r2SCAN+rVV10 run on CuAu(101)/LaB6(111) interface finished: separation work = 1.76 J/m2, interfacial work of adhesion (bounded above by 2γ of the metal) = 1.76 J/m2, Young contact angle θ_Y = 75 deg, interlayer distance at the interface = 1.89 Å